Within DFT (r2SCAN), La2Fe2Co12Zn3 (R32) is found to have a formation energy of 0.0 eV/atom. Ca2MnSbO6 (P21/c) was studied in r2SCAN+U+rVV10, where its formation energy equals -2.6 eV/atom. Within r2SCAN+rVV10, LaAuSn (P63mc) is found to have a formation energy of -1.0 eV/atom. Within DFT (r2SCAN), Ba3In2Sn2 (P42/mnm) is found to have a formation energy of -0.7 eV/atom. NaYSnS4 (P4122) was studied in DFT (r2SCAN), where its formation energy equals -1.4 eV/atom. ScMnCo3Ni (R3m) was studied in DFT (r2SCAN), where its formation energy equals -0.3 eV/atom. Within DFT (PBE), LaCuTeSe (P21/c) is found to have a formation energy of -1.2 eV/atom. Within DFT (r2SCAN), Re2Ni2Os (Ama2) is found to have a formation energy of 0.0 eV/atom. h-BN (P63/mmc) was studied in vdW-DF-cx, where its formation energy equals -1.3 eV/atom. When BN (P63/mmc) is measured, the formation enthalpy is -60.7 kcal/mol (hexagonal, 298 K, combustion calorimetry). Be4OF6 (F-43m) was studied in DFT (PBE), where its formation energy equals -3.1 eV/atom. Rb2NaLaAs2 (Ibam) was studied in DFT (r2SCAN), where its formation energy equals -0.9 eV/atom. Within DFT (PBE), Ni3Be4B3 (P63mc) is found to have a formation energy of -0.2 eV/atom. Within DFT (PBE), TaWTe (P4/nmm) is found to have a formation energy of 0.0 eV/atom. La5AsTe3 (P63/mcm) was studied in DFT (r2SCAN), where its formation energy equals -1.6 eV/atom. FeIrSi (Pnma) was studied in DFT (r2SCAN), where its formation energy equals -0.4 eV/atom. Within DFT (r2SCAN), VMn4B2P (I4/mcm) is found to have a formation energy of -0.5 eV/atom. Ag2InAlSe4 (P2221) was studied in r2SCAN+rVV10, where its formation energy equals -0.6 eV/atom. CH2Cl2·H2O (P21) was studied in r2SCAN+D4, where its formation energy equals -0.6 eV/atom. Within hybrid DFT (HSE06), CaAc2Te2F4 (P-3m1) is found to have a formation energy of -3.4 eV/atom. Ba4AgBiTe2 (I4/mmm) was studied in r2SCAN+rVV10, where its formation energy equals -1.4 eV/atom. Within hybrid DFT (HSE06), CsLaTa2O7 (P4/mmm) is found to have a formation energy of -3.1 eV/atom. CaZn2F6 (C2/m) was studied in DFT (r2SCAN), where its formation energy equals -3.1 eV/atom. Th9Ni2As9 (I4/mmm) was studied in DFT (r2SCAN), where its formation energy equals -1.4 eV/atom. Within DFT (r2SCAN), PtRhO3F (Pm) is found to have a formation energy of -0.9 eV/atom.